DFT results

Calculations on CdCa2SeO6 in Fm-3m, cubic with SCAN yield a ΔEf of -1.86 eV atom⁻¹.

With HSE06, we obtain for SrHOCl in P3m1, trigonal a theoretical band gap Eg of 6.32 eV.